Within SevenNet-0 (machine-learned potential), Ti substituting for Mg (Ti<sub>Mg</sub>) in wurtzite magnesium telluride (substituted fraction x = 1/24) is found to have a substitution energy of 1.35 eV.